Task: estimate the r2SCAN+rVV10 result for SiH3 adsorbed on bare NiSi(010), in the setting Pnma, whose b is the shortest axis (coverage 0.89 per nm², intact) (remark: the thin slab distorts; the surface is metastable, as it has a lower form; at best metastable, as a reacted form is lower in r2SCAN+rVV10).
Answer: E_def(surface) 0.43 eV, deformation energy of the adsorbate 0.55 eV, interaction term of the adsorption energy, with adsorbate and surface in their deformed geometries -3.72 eV, nonlocal correlation contribution to the adsorption energy (dispersion) -0.22 eV, zero-point energy change upon adsorption (ΔZPE) 0.09 eV and top harmonic vibrational wavenumber of the adsorbate 2171 cm-1